DFT results

Cu incorporated on the Hf sublattice (Cu_Hf) in ferroelectric orthorhombic HfO2 was studied in r²SCAN with HSE06 band edges (remark: less sure for a partly filled d or f shell; the host's gap may be too narrow; this method missed its lab check), where its transition level ε(-/+) measured from the VBM equals 1.03 eV, its transition level ε(-/+) measured down from the CBM equals 5.06 eV, its transition level ε(2-/-) measured from the VBM equals 1.94 eV, its transition level ε(2-/-) measured down from the CBM equals 4.14 eV, its transition level ε(3-/2-) measured from the VBM equals 3.85 eV and its transition level ε(3-/2-) measured down from the CBM equals 2.24 eV.
A defect pair of O incorporated on the C sublattice and B incorporated on the C sublattice (O_C–B_C) in 4H-SiC (ground-state structure at each charge state q) was studied in HSE06 hybrid DFT (remark: not checked against measurements), where its transition level ε(0/+) measured from the VBM equals 2.42 eV, its pressure dependence of the (+1/0) level above E_V, d(E_T − E_V)/dP equals 16 meV/GPa and its d(E_C − E_T)/dp, +1/0 level equals -14 meV/GPa.
Pb incorporated on the Si sublattice (Pb_Si) in β-Si3N4 was studied in DD-RSH-CAM (remark: spin-orbit coupling matters here, and is left out; the carriers may be the host's own; a charge may not be stable), where its transition level ε(4-/2-) measured from the VBM equals 6.54 eV and its transition level ε(4-/2-) measured down from the CBM equals 0.34 eV.